formula & case & theory & result \\
\hline
sapphire (aluminum(III) oxide) & Hf–vacancy defect pair (Hf$_{Al}$–V$_{O}$), charge -2, spin 1/2, about C1 symmetry, nucleus: Al with 3 O at 1.92 to 2.08 Å, 2.63 Å from the atom with the most spin & DFT-HSE06 & ²⁷Al nuclear quadrupole coupling constant (NQCC) -12.8 MHz; asymmetry parameter η 0.31; integrated spin magnetization in the atom's Voronoi volume 0.158 electrons; s-orbital spin population in the atom's PAW sphere 0.031 electrons; spin-up minus spin-down p occupation in the atom's PAW sphere 0.025 electrons; d-orbital spin population in the atom's PAW sphere 0.010 electrons \\
wurtzite aluminium nitride & B–Si defect pair (B$_{Al}$–Si$_{Al}$), charge 0, spin 1/2, about C1 symmetry, nucleus: Al with 4 N at 1.88 to 1.93 Å, 2.48 Å from the atom with the most spin & DD-PBE0 on HSE06 geometries & ²⁷Al nuclear quadrupole coupling constant (NQCC) -2.32 MHz; integrated spin magnetization in the atom's Voronoi volume 0.068 electrons \\